formula; symmetry; theory; remark; result
tetragonal Th2N2Se; I4/mmm; SevenNet-0+D3(BJ) (machine-learned potential); without LO-TO splitting; highest zone-center phonon 559 cm-1
tetragonal Hg2SSe; P-4m2; Stillinger-Weber (force field); -; "shear modulus (Hill average) 21.27 GPa; Young's modulus (Hill average) 56.99 GPa; elastic constant C11 90.49 GPa; elastic constant C12 38.98 GPa; elastic constant C13 48.65 GPa; elastic constant C33 80.33 GPa"